Cs<sub>2</sub>SICl<sub>3</sub>Br<sub>2</sub> (Fmm2); DFT-LDA (remark: doubtful: it includes the strain energy of another functional's geometry); E<sub>mix</sub> (ref. Cs<sub>2</sub>SCl<sub>4</sub>Br<sub>2</sub> and Cs<sub>2</sub>SI<sub>4</sub>Br<sub>2</sub>, both I4/mmm) 16.67 meV atom⁻¹